Q: What does r²SCAN with HSE06 band edges + a polaron self-interaction correction give for La replacing In in ordered In0.25Al0.75As [P-43m] (alloy with an ordered atomic arrangement) (remark: less sure for a partly filled d or f shell; may be too deep; a charge may not be stable)?
A: The donor level (+1/0) above E_v is 0.10 eV and the donor level (+1/0) below E_c is 2.05 eV.

Q: What does r2SCAN meta-GGA give for Mn replacing Si in zinc-blende SiC (total magnetic moment 3 μB for q = 0 and 4 μB for q = -1) (remark: this method missed its lab check)?
A: The acceptor level (0/−1) above E_v is 1.50 eV and the acceptor level (0/−1) below E_c is 0.22 eV.

Q: What does r2SCAN meta-GGA give for a Zr–N defect pair (Zr_Ga–N_O) in monoclinic Ga2O3 (ground-state configuration in each charge state) (remark: the pair may not be bound; not checked against measurements)?
A: The double donor level (+2/+1) above E_v is 0.33 eV, the pressure coefficient of the energy separation from the VBM up to the (+2/+1) level is -3 meV/GPa and the linear pressure coefficient of E_CBM − ε(+2/+1) is 48 meV/GPa.

Task: estimate the r2SCAN meta-GGA result for B on Si's site next to P on Si's site in alpha-quartz SiO2 [P3221] (net spin 1 μB at charge +1 and 0 μB at charge 0, in a metastable form at charge 0) (remark: this method missed its lab check).
Answer: donor level (+1/0) above E_v 0.20 eV and donor level (+1/0) below E_c 6.41 eV

Q: What does DD-PBE0 on r²SCAN geometries give for a-SiO2 with one OH per six Si and one extra Co atom (mean of per-cell minimum-energy sites) (remark: not checked against measurements; the glass is a bond-switching model)?
A: The transition level (+2/0) above E_v is 5.79 eV.

Q: What does DD-r²SCAN give for Cu replacing Zr in monoclinic ZrO2 [P2_1/c] (total magnetic moment 1 μB for q = -2 and 0 μB for q = -3)?
A: The triple acceptor level (−2/−3) above E_v is 4.71 eV and the triple acceptor level (−2/−3) below E_c is 1.30 eV.

Q: What does HSE06 hybrid DFT give for C replacing Al in alpha-Al2O3 [R-3c] (total magnetic moment 1 μB for q = 0 and 0 μB for q = -1) (remark: it has rearranged away from the named sites)?
A: The acceptor level (0/−1) above E_v is 5.01 eV and the acceptor level (0/−1) below E_c is 3.10 eV.

Task: estimate the HSE06 hybrid DFT result for Cd on Y's site in rhombohedral YOF [R-3m] (remark: the host's gap may be too narrow; not checked against measurements).
Answer: transition level (+1/−1) above E_v 1.39 eV and transition level (+1/−1) below E_c 5.25 eV

Task: estimate the HISS result for O on N's site next to interstitial H in wurtzite GaN [P63mc] (net spin 1 μB at charge +1 and 0 μB at charge 0, in a metastable form at charge 0) (remark: one charge is never the lowest (negative U); the pair isn't bound at some charges; this method missed its lab check).
Answer: donor level (+1/0) above E_v 3.45 eV and donor level (+1/0) below E_c 0.61 eV

Task: estimate the HSE06 hybrid DFT result for a Si–Zn defect pair (Si_i–Zn_Si) in diamond cubic Si [Fd-3m] (total magnetic moment 1 μB for q = +1 and 0 μB for q = 0) (remark: it has rearranged away from the named sites).
Answer: donor level (+1/0) above E_v 0.72 eV and donor level (+1/0) below E_c 0.42 eV

Task: estimate the r²SCAN+rVV10 with HSE06 band edges + a polaron self-interaction correction result for Cu replacing Al in ordered AlSb0.5As0.5 [P-4m2] (alloy with an ordered atomic arrangement) (remark: spin-orbit coupling matters here, and is left out; less sure for a partly filled d or f shell; may be too deep; this method missed its lab check).
Answer: double acceptor level (−1/−2) above E_v 1.10 eV and double acceptor level (−1/−2) below E_c 0.23 eV

Q: What does r2SCAN meta-GGA give for Mn replacing Mg in rock-salt MgO (total magnetic moment 3 μB for q = +2 and 4 μB for q = +1) (remark: this method missed its lab check)?
A: The double donor level (+2/+1) above E_v is 1.41 eV and the double donor level (+2/+1) below E_c is 4.28 eV.

Task: estimate the DD-r²SCAN result for Nb on Ge's site in rutile GeO2 [P42/mnm] (net spin 0 μB at charge +1 and 1 μB at charge 0).
Answer: donor level (+1/0) above E_v 3.38 eV and donor level (+1/0) below E_c 1.62 eV

Task: estimate the rev-vdW-DF2 result for a single potassium atom adsorbed on a suspended GaSe monolayer (remark: depends on the cell's size; its spin or shape changed in this method; such values missed their lab check).
Answer: acceptor level (0/−1) above E_v 2.42 eV, acceptor level (0/−1) below E_c -0.55 eV and (0/-1) charge transition level relative to the vacuum level -3.60 eV

Q: What does DD-r²SCAN give for As on O's site in bixbyite In2O3 [Ia-3] (net spin 1 μB at charge +2 and 0 μB at charge +1) (remark: it has rearranged away from the named sites; one charge is never the lowest (negative U))?
A: The double donor level (+2/+1) above E_v is 2.00 eV and the double donor level (+2/+1) below E_c is 1.52 eV.

Task: estimate the r²SCAN+rVV10 with HSE06 band edges + a hydrogenic model with r²SCAN's band mass result for Ca replacing As in As2Se3 [C2/m] (4i Wyckoff site, 6 Se neighbours, mean distance 2.68 Å) (remark: this method missed its lab check).
Answer: acceptor level (0/−1) above E_v 0.00 eV and acceptor level (0/−1) below E_c 1.06 eV

Q: What does G0W0 from r²SCAN + r²SCAN+rVV10 relaxation energies give for a Co interstitial in ordered GeSe0.75S0.25 [P-1] (alloy with an ordered atomic arrangement) (remark: a lower state may be missing; less sure for a partly filled d or f shell; a charge may not be stable; not converged with the cell's size; not checked against measurements)?
A: The acceptor level (0/−1) above E_v is 0.93 eV.

Task: estimate the r2SCAN meta-GGA result for Rh at a substitutional site in diamond-cubic Ge (ground-state configuration in each charge state).
Answer: donor level (+1/0) above E_v 0.24 eV, pressure coefficient of the energy separation from the VBM up to the (+1/0) level -2 meV/GPa and linear pressure coefficient of E_CBM − ε(+1/0) 48 meV/GPa

Q: What does HSE06 hybrid DFT give for Cu on Ga's site next to Ga on As's site in zinc-blende GaAs [F-43m] (in its lowest form at each charge) (remark: the spin is unsure)?
A: The acceptor level (0/−1) above E_v is 0.48 eV, the pressure coefficient of the energy separation from the VBM up to the (0/-1) level is -25 meV/GPa and the linear pressure coefficient of E_CBM − ε(0/-1) is 142 meV/GPa.

Task: estimate the HISS result for C replacing Al in wurtzite AlN (total magnetic moment 0 μB for q = -1 and 1 μB for q = -2, metastable configuration at q = -1) (remark: it has rearranged away from the named sites; one charge is never the lowest (negative U); this method missed its lab check).
Answer: double acceptor level (−1/−2) above E_v 5.46 eV and double acceptor level (−1/−2) below E_c 1.16 eV

Q: What does HISS give for a H–N defect pair (H_i–N_O) in InGaZnO4 [P2/m] (ordered-cation cell, O site, neighbours 2 Ga + 2 Zn, d_avg = 2.03 Å, M = 1 μB (q = +1), M = 0 μB (q = 0), metastable at q = +1) (remark: one charge is never the lowest (negative U); the pair isn't bound at some charges; this method missed its lab check)?
A: The donor level (+1/0) above E_v is 0.95 eV and the donor level (+1/0) below E_c is 3.09 eV.

Task: estimate the HSE06 hybrid DFT result for Cr replacing Ti in rutile (TiO2) (total magnetic moment 0 μB for q = +2 and 1 μB for q = +1) (remark: depends on the cell's size; the host itself traps this carrier about as well).
Answer: double donor level (+2/+1) above E_v 0.49 eV and double donor level (+2/+1) below E_c 2.93 eV

Task: estimate the HSE06 hybrid DFT result for Ni on S's site in free-standing monolayer 1T-SnS2 (remark: the defect holds the carrier little better than the perfect sheet does; the same atoms are lower as another defect; a charge is only barely stable; such values missed their lab check).
Answer: double donor level (+2/+1) above E_v 0.17 eV, double donor level (+2/+1) below E_c 2.35 eV and (+2/+1) charge transition level relative to the vacuum level -7.27 eV

Task: estimate the G0W0 from r²SCAN + r²SCAN relaxation energies result for Sc replacing Ta in orthorhombic Ta3N5 (4c Wyckoff site, 6 N neighbors, mean distance 2.08 Å) (remark: less sure for a partly filled d or f shell; not converged with the cell's size; not checked against measurements).
Answer: triple donor level (+3/+2) above E_v 0.51 eV